DFT results

We ran hybrid DFT (HSE06) on Zn3HgSSe3 (space group Pm) and found that its D$_{calc}$ is 5.812 g/cm³, its average nearest-neighbor distance is 2.439 Å, its a-axis length is 6.689 Å, its cell length b is 4.044 Å, its c is 7.031 Å and its interaxial angle β in the conventional cell is 90.00 deg. When Cs$_{6}$RbKCu$_{4}$P$_{4}$ (space group #8) is calculated with DFT-PBEsol, the D$_{calc}$ is 4.463 g/cm³, the average nearest-neighbor distance is 2.858 Å, the a-axis length is 12.46 Å, the cell length b is 12.08 Å, the c is 7.478 Å and the interaxial angle β in the conventional cell is 120.8 deg. When Pb$_{3}$Sn$_{2}$BeTe$_{6}$ (space group #12) is calculated with DFT (r2SCAN), the D$_{calc}$ is 7.052 g/cm³, the average nearest-neighbor distance is 2.933 Å, the a-axis length is 19.68 Å, the cell length b is 4.537 Å, the c is 9.067 Å and the interaxial angle β in the conventional cell is 108.2 deg. We ran r2SCAN+D3(BJ) on C$_{16}$H$_{8}$Se$_{3}$ (space group #19) and found that its D$_{calc}$ is 2.297 g/cm³, its average nearest-neighbor distance is 1.259 Å, its a-axis length is 3.946 Å, its cell length b is 7.676 Å, its c is 41.73 Å and its mean distance between the selenium site and the 2 closest atoms is 1.865 Å. When Al$_{2}$B$_{3}$N$_{3}$Sb$_{2}$ (space group #160) is calculated with r2SCAN+rVV10, the D$_{calc}$ is 4.852 g/cm³, the average nearest-neighbor distance is 1.844 Å, the a-axis length is 2.911 Å, the c is 52.05 Å and the Sb-site bond distance averaged over the first neighbor shell is 2.458 Å. We ran hybrid DFT (HSE06) on MgSc$_{2}$O$_{4}$ (space group #64) and found that its D$_{calc}$ is 3.675 g/cm³, its average nearest-neighbor distance is 1.980 Å, its a-axis length is 5.500 Å, its cell length b is 11.06 Å, its c is 5.292 Å and its mean distance between the scandium site and the 8 closest atoms is 2.513 Å. We ran DFT-PBEsol on Li$_{3}$CrO$_{3}$H$_{3}$ (space group #146) and found that its D$_{calc}$ is 2.313 g/cm³, its average nearest-neighbor distance is 1.765 Å, its a-axis length is 5.060 Å, its c is 12.03 Å and its mean distance between the chromium site and the 6 closest atoms is 1.679 Å. When LiVTe2 (space group P-6m2) is calculated with DFT (r2SCAN), the D$_{calc}$ is 5.886 g/cm³, the average nearest-neighbor distance is 2.737 Å, the a-axis length is 3.702 Å and the c is 29.76 Å. When ScMnRuGe$_{2}$ (space group #119) is calculated with DFT-PBEsol, the D$_{calc}$ is 7.199 g/cm³, the average nearest-neighbor distance is 2.530 Å, the a-axis length is 3.900 Å, the c is 10.50 Å and the mean distance between the scandium site and the 16 closest atoms is 3.140 Å. We ran DFT (r2SCAN) on CuInOTe (space group #129) and found that its D$_{calc}$ is 7.275 g/cm³, its average nearest-neighbor distance is 2.414 Å, its a-axis length is 3.919 Å, its c is 9.570 Å and its mean distance between the indium site and the 4 closest atoms is 2.203 Å. We ran DFT (r2SCAN) on Zr$_{2}$VCu$_{3}$ (space group #123) and found that its D$_{calc}$ is 7.532 g/cm³ and its average nearest-neighbor distance is 2.679 Å. We ran DFT (r2SCAN) on TlInF$_{6}$ (space group #148) and found that its D$_{calc}$ is 5.993 g/cm³, its average nearest-neighbor distance is 2.095 Å, its a-axis length is 5.241 Å, its c is 15.14 Å and its mean distance between the thallium site and the 6 closest atoms is 2.172 Å. We ran DFT (r2SCAN) on Mg$_{4}$Pt$_{2}$PdZn (space group #166) and found that its D$_{calc}$ is 8.637 g/cm³, its average nearest-neighbor distance is 2.715 Å, its a-axis length is 4.469 Å, its c is 21.98 Å and its mean distance between the zinc site and the 8 closest atoms is 2.764 Å. We ran hybrid DFT (HSE06) on CaAgAsS$_{4}$ (space group #82) and found that its D$_{calc}$ is 2.936 g/cm³, its average nearest-neighbor distance is 2.307 Å, its a-axis length is 6.557 Å, its c is 9.237 Å and its mean distance between the calcium site and the 4 closest atoms is 2.766 Å. We ran DFT (r2SCAN) on InAuSn (space group #139) and found that its D$_{calc}$ is 10.23 g/cm³, its average nearest-neighbor distance is 2.847 Å, its a-axis length is 4.183 Å, its c is 15.97 Å and its mean distance between the indium site and the 12 closest atoms is 3.213 Å. We ran DFT (r2SCAN) on Sc3Ti2N4 (space group R-3m) and found that its D$_{calc}$ is 4.479 g/cm³, its average nearest-neighbor distance is 2.164 Å, its a-axis length is 3.099 Å, its c is 38.33 Å and its mean distance between the titanium site and the 6 closest atoms is 2.155 Å. We ran DFT (r2SCAN) on cubic perovskite RbHgF$_{3}$ (space group #221) and found that its D$_{calc}$ is 6.041 g/cm³, its average nearest-neighbor distance is 2.464 Å, its a-axis length is 4.552 Å and its mean distance between the mercury site and the 6 closest atoms is 2.276 Å. In experiments on RbHgF3 (Pm-3m), a = 4.47 Å (cubic perovskite). When SbTeSe$_{3}$ (space group #11) (at 6 gigapascals) is calculated with DFT (r2SCAN), the D$_{calc}$ is 6.455 g/cm³, the average nearest-neighbor distance is 2.678 Å, the shortest bond length from Se to its first coordination sphere is 2.607 Å, the longest Se–neighbour distance in the first coordination sphere is 3.412 Å and the volume strain ε$_{V}$ is -18.70 %. When YInOS$_{2}$ (space group #129) is calculated with DFT (r2SCAN), the D$_{calc}$ is 4.886 g/cm³, the average nearest-neighbor distance is 2.362 Å, the a-axis length is 3.867 Å, the c is 12.90 Å and the S-site bond distance averaged over the first neighbor shell is 2.664 Å. When Cu2CaSiTe4 (space group I-42m) is calculated with DFT (r2SCAN), the D$_{calc}$ is 4.955 g/cm³, the average nearest-neighbor distance is 2.621 Å, the a-axis length is 6.542 Å, the c is 11.05 Å and the mean distance between the calcium site and the 4 closest atoms is 3.064 Å. When Hf2NbTe6 (space group P-31c) is calculated with r2SCAN+D3(BJ), the D$_{calc}$ is 7.721 g/cm³, the average nearest-neighbor distance is 2.835 Å, the a-axis length is 6.683 Å and the c is 13.52 Å. We ran HSE06+D3 on CAsF5N2OSe2 (space group P21/c) and found that its D$_{calc}$ is 3.417 g/cm³, its average nearest-neighbor distance is 1.624 Å, its a-axis length is 8.151 Å, its cell length b is 10.43 Å, its c is 10.02 Å and its interaxial angle β in the conventional cell is 118.9 deg. We ran DFT-PBEsol on Ru$_{8}$Sn (space group #139) and found that its D$_{calc}$ is 12.15 g/cm³, its average nearest-neighbor distance is 2.572 Å, its a-axis length is 8.139 Å, its c is 3.825 Å and its mean distance between the ruthenium site and the 12 closest atoms is 2.702 Å. When Sr$_{6}$SSe$_{3}$Te$_{2}$ (space group #12) is calculated with hybrid DFT (HSE06), the D$_{calc}$ is 4.467 g/cm³, the average nearest-neighbor distance is 3.132 Å, the a-axis length is 19.68 Å, the cell length b is 4.505 Å, the c is 9.047 Å and the interaxial angle β in the conventional cell is 103.3 deg.